Computed values

[rVV10] CuC₂N₃ (copper(I) dicyanamide) in Cmcm, no. 63, +2% biaxial strain parallel to (001), zero out-of-plane strain: strain energy Es = 1.025 meV atom⁻¹, ⟨σ∥⟩ (tension positive) = 0.571 GPa
[DFT-r2SCAN] Cs₂PdH₄ in P4₂/mnm, no. 136, +1.2% [001] uniaxial strain: strain energy Es = 0.138 meV atom⁻¹, longitudinal stress in uniaxial tension (+) or compression (−) = 0.148 GPa
[vdW-DF] Y₄Se₃SCl₄ in Fmm2, no. 42, applied [100]–[001] shear of +0.75%: strain energy Es = 0.027 meV atom⁻¹, shear stress σs = 0.039 GPa
[PET-OMat-S+D3(BJ) (machine-learned potential)] antiperovskite Ca₃SnO, under biaxial strain of +2.25% in the (110) plane: strain energy Es = 9.449 meV atom⁻¹, ⟨σ∥⟩ (tension positive) = 2.947 GPa
[DFT-r2SCAN] In₂Ga₃P₄Sb in R3m, no. 160, +1.6% biaxial strain parallel to (0001), zero out-of-plane strain: strain energy Es = 6.288 meV atom⁻¹, ⟨σ∥⟩ (tension positive) = 2.510 GPa
[DFT-PBEsol] Al₃PAs₂ in I4̄m2, no. 119, under biaxial strain of +2% in the (001) plane: strain energy Es = 5.971 meV atom⁻¹, ⟨σ∥⟩ (tension positive) = 2.139 GPa
[DFT (LDA)] LiMgH₃ in R3c, no. 161, applied [112̄0]–[11̄00] shear of +2.25%: strain energy Es = 0.490 meV atom⁻¹, shear stress σs = 0.784 GPa
[SCAN+rVV10] Mg₃CdTeS₃ in R3m, no. 160, +0.5% [112̄0] uniaxial strain: strain energy Es = 0.693 meV atom⁻¹, longitudinal stress in uniaxial tension (+) or compression (−) = 0.116 GPa
[r2SCAN+SOC] CsRb₂BiF₆ in R3, no. 146, under biaxial strain of +0.5% in the (0001) plane: strain energy Es = 0.170 meV atom⁻¹, ⟨σ∥⟩ (tension positive) = 0.245 GPa
[r2SCAN+rVV10] Sc₆AlN₇ in Immm, no. 71, under biaxial strain of +0.8% in the (001) plane: strain energy Es = 2.209 meV atom⁻¹, ⟨σ∥⟩ (tension positive) = 4.006 GPa
[r2SCAN+D3(BJ)-ATM] Cd₃Zn₂S₄Se in R3m, no. 160, -1.5% [112̄0] uniaxial strain: strain energy Es = 0.979 meV atom⁻¹, longitudinal stress in uniaxial tension (+) or compression (−) = -0.903 GPa
[DFT-PBEsol] BaAgAuF₆ in C2, no. 5, applied [001]–[010] shear of +2.25%: strain energy Es = 0.095 meV atom⁻¹, shear stress σs = 0.079 GPa